[rev-vdW-DF2] parallel bilayer of HfSe2 on ZrSe2 midway between AbC AbC and AbC BcA stacking, stacking listed bottom to top, anions in uppercase, layers strained to a common in-plane lattice constant (remark: not checked against measurements; sensitive to the choice of valence shells): energy relative to AbC AbC stacking = 33.54 meV per unit cell, interlayer spacing between the facing atomic planes = 3.174 Å
[optB86b-vdW] a parallel bilayer of HfS2 in AbC CaB stacking, sites lettered from the bottom, anions in capitals (remark: not checked against measurements; sensitive to the choice of valence shells): energy relative to AbC AbC stacking = 74.28 meV per unit cell, interlayer spacing between the facing atomic planes = 3.495 Å
[optB86b-vdW] parallel-stacked PtSe₂ (top)/HfSe₂ (bottom) bilayer in the AbC BcA configuration, stacking listed bottom to top, anions in uppercase, layers strained to a common in-plane lattice constant (remark: not checked against measurements; sensitive to the choice of valence shells): energy relative to AbC AbC stacking = 29.63 meV per unit cell, interlayer spacing between the facing atomic planes = 3.118 Å